Calculations on a neutral Na vacancy in IrNaO₆Pb₂ in R3 (40-atom cell, from the pure elements) with DFT (PBEsol) yield a formation energy E_f of 3.20 eV. Calculations on a neutral Rb vacancy in layered perovskite F₄NiRb₂ (28-atom cell, from the pure elements) with DFT (PBEsol) yield a formation energy E_f of 3.93 eV. Calculations on a neutral Ti vacancy in a sheet of Se₆Ti₂Zr (27-atom cell, from the pure elements) with AM05 (remark: doubtful: it includes the strain energy of another functional's geometry) yield a formation energy E_f of 4.87 eV. Calculations on neutral Bi on the Cu site in Bi₂Cs₅Cu in R-3m (32-atom cell, from the pure elements) with DFT (r2SCAN) yield a formation energy E_f of 0.28 eV. With DFT (PBEsol), we obtain for neutral interstitial Sn in Nb₂Sn₃Zr₃ in P6₃/mcm (32-atom cell, from the pure elements) a formation energy E_f of -0.13 eV. With PET-MAD-S 1.6 (machine-learned potential), we obtain for neutral Al on the Nb site in AlMo₄Nb₂Ti in R-3m (32-atom cell, from the pure elements) a formation energy E_f of 0.44 eV. Calculations on neutral Ti on the Si site (next to 5 Si, 1 Ti, 3 W and 1 Zr) in Si₈TiW₂Zr in C222 (24-atom cell, from the pure elements) with DFT (r2SCAN) yield a formation energy E_f of 0.49 eV. Calculations on a neutral Nb vacancy in Nb₂S₅SeW in Cm (36-atom cell, from the pure elements) with MACE-MPA-0 (machine-learned potential) (remark: doubtful: it includes the strain energy of another functional's geometry) yield a formation energy E_f of 5.10 eV. With rVV10, we obtain for neutral Se on the S site (site 1 of 2) in S₂Se₈Sn₄Ti in P3m1 (60-atom cell, from the pure elements) (remark: doubtful: the cells may differ in a second way, such as a distortion that only some of them made, so their differences needn't come from the stated change) a formation energy E_f of 0.21 eV. Calculations on a neutral Zr vacancy (next to 6 S) in Hf₃S₆Se₄Zr₂ in P3m1 (45-atom cell, from the pure elements) with rVV10 yield a formation energy E_f of 6.99 eV. Calculations on neutral In on the Y site (next to 2 In and 4 Se) in InSe₄Y₅ in I4/m (30-atom cell, from the pure elements) with DFT (PBEsol) yield a formation energy E_f of 2.51 eV. Calculations on neutral Ag on the Zn site (next to 11 Zn) in AgHfZn₁₄ in Amm2 (32-atom cell, from the pure elements) with DFT (r2SCAN) yield a formation energy E_f of -0.07 eV. Calculations on neutral Mg on the Rh site in CaMg₈Rh₄ in C2/m (26-atom cell, from the pure elements) with PET-OMAD-S (machine-learned potential) yield a formation energy E_f of 1.06 eV. Calculations on a neutral Ca vacancy in CaInN in P4/nmm (24-atom cell, from the pure elements) with DFT (r2SCAN) yield a formation energy E_f of 5.38 eV. Calculations on neutral Ca on the Au site in Au₄Ca₃Sr in P4/mmm (32-atom cell, from the pure elements) with PET-MAD-S 1.6 (machine-learned potential) yield a formation energy E_f of 2.02 eV. Calculations on a neutral Mn vacancy (site 2 of 2) in Mn₃Rb₂Se₄ in Ibam (36-atom cell, from the pure elements) with MACE-MPA-0 (machine-learned potential) (remark: not the ground state) yield a formation energy E_f of 0.57 eV. With DFT (r2SCAN), we obtain for a neutral Hf vacancy (site 2 of 2) in Hf₃N₄Ti in P4/mmm (32-atom cell, from the pure elements) a formation energy E_f of 1.85 eV. Calculations on neutral Ge on the Ir site in GeIrP in Pmn2₁ (24-atom cell, from the pure elements) with r2SCAN-L (remark: doubtful: it includes the strain energy of another functional's geometry) yield a formation energy E_f of 3.73 eV. With MACE-MPA-0 (machine-learned potential), we obtain for a neutral Fe vacancy (site 3 of 6) in Fe₁₄GeMn in Cmmm (32-atom cell, from the pure elements) a formation energy E_f of 1.38 eV. With SevenNet-0 (machine-learned potential), we obtain for neutral interstitial C in B₂BaLaPt₈ in P6/mmm (36-atom cell, from the pure elements) a formation energy E_f of 2.31 eV. With DFT (PBEsol), we obtain for a neutral Sc-on-Ga antisite (next to 5 Fe, 5 Ga and 2 Sc) in ScFe5Ga7 in Cm (26-atom cell, from the pure elements) a formation energy E_f of 0.28 eV. Calculations on a neutral Mg-on-Pt antisite (site 5 of 5) in Mg3ScPt12 in P4/mmm (32-atom cell, from the pure elements) with PET-MAD-S 1.6 (machine-learned potential) yield a formation energy E_f of -1.07 eV. Calculations on neutral interstitial Tc in Cl₃KTc in Cc (40-atom cell, from the pure elements) with DFT (r2SCAN) yield a formation energy E_f of 3.05 eV. Calculations on neutral interstitial Ca in CaSb in P-62m (36-atom cell, Sb-rich) with DFT (PBEsol) (remark: doubtful: the cell's symmetry or starting geometry may have kept it from a lower structure) yield a formation energy E_f of 0.78 eV. With PET-OMAD-S (machine-learned potential), we obtain for a neutral Mo vacancy in MoS₄Ta in P-6m2 (24-atom cell, from the pure elements) (remark: doubtful: it includes the strain energy of another functional's geometry) a formation energy E_f of 6.64 eV. Calculations on a neutral vanadium vacancy (8-fold site) in O₇V₃ in Pmmn (40-atom cell, O-rich) with rVV10 yield a formation energy E_f of -0.12 eV. Calculations on neutral Te on the Sc site (next to 3 As and 3 Te) in As₂Sc₃Te in P6₃/mmc (48-atom cell, from the pure elements) with r2SCAN+D3(BJ)+SOC (remark: doubtful: it includes the strain energy of another functional's geometry) yield a formation energy E_f of 5.11 eV. With DFT (PBEsol), we obtain for a neutral Ag vacancy in Ag₂Bi₂Cs₃Rb in Pm (32-atom cell, from the pure elements) a formation energy E_f of 0.72 eV. With PBEsol+D3(BJ), we obtain for a neutral Mg vacancy in Be₂MgN₂ in P-3m1 (45-atom cell, from the pure elements) (remark: doubtful: it includes the strain energy of another functional's geometry) a formation energy E_f of 5.70 eV. Calculations on neutral Co on the Pd site in antiperovskite Co₃NPd (35-atom cell, from the pure elements) with N12 (remark: doubtful: it includes the strain energy of another functional's geometry) yield a formation energy E_f of 0.41 eV. With hybrid DFT (HSE06), we obtain for neutral interstitial N in Ge₂Ti₂W in P4/mbm (30-atom cell, from the pure elements) (remark: doubtful: it includes the strain energy of another functional's geometry) a formation energy E_f of -0.37 eV. Calculations on neutral interstitial Li in Li₂MnO₆Te in C2 (30-atom cell, from the pure elements) with DFT (r2SCAN) yield a formation energy E_f of -2.46 eV.